First-principles data

## InSiP3 (Pnma)
r2SCAN with spin–orbit coupling results
remark: The undoped crystal's own electrons and holes change the coefficient by 10 μV/K or more up to 10¹⁸ per cm³ at 300 K, up to 10¹⁹ at 600 K and up to 10²⁰ at 900 K, and the second set's often at heavier doping and lower temperature too. Those values, of which some even have their sign reversed, hang on the gap, and on giving electrons and holes the same relaxation time. r2SCAN usually makes a gap too narrow. HSE06 gives these bands a gap of 0.50 eV
σ_a/τ (undoped, 300 K): 0.088 ×10¹⁸ per Ω m s
σ_a/τ (undoped, 600 K): 1.3 ×10¹⁸ per Ω m s
σ_a/τ (undoped, 900 K): 3.9 ×10¹⁸ per Ω m s
undoped conductivity σ along lattice vector b divided by scattering time τ at 300 K: 0.044 ×10¹⁸ per Ω m s
undoped conductivity σ along lattice vector b divided by scattering time τ at 600 K: 0.61 ×10¹⁸ per Ω m s
undoped conductivity σ along lattice vector b divided by scattering time τ at 900 K: 1.9 ×10¹⁸ per Ω m s

## ordered PtTe0.5Se1.5 (C2/m)
HSE06 with spin–orbit coupling results
undoped Seebeck coefficient α at 300 K (scattering rate ∝ DOS): -353 μV/K
undoped Seebeck coefficient α at 600 K (scattering rate ∝ DOS): -178 μV/K
undoped Seebeck coefficient α at 900 K (scattering rate ∝ DOS): -110 μV/K

## Rb2MnF5 (P4/mmm)
r2SCAN+U results
square root of the per-axis mean-square displacement (MSD) of Rb at 0 K: 0.056 Å
square root of the per-axis mean-square displacement (MSD) of Mn at 0 K: 0.044 Å
square root of the per-axis mean-square displacement (MSD) of F at 0 K: 0.073 Å

## BaCu2(TeO3)2Cl2 (P21)
r2SCAN and HSE06 results
C46: -0.3 GPa